{"formula": "CuGaTeSe", "sg": "Cc", "xc": "HSE06", "remark": "doubtful: it includes the strain energy of another functional's geometry", "mixing enthalpy with respect to I4̄2d CuGaSe₂ and I4̄2d CuGaTe₂ [meV/atom]": 13.53}